We ran r2SCAN meta-GGA on Zr2SiGeO8 (space group I-4m2) (+1% biaxial strain in the (110) plane) and found that its calculated direct gap E_g,dir is 5.408 eV.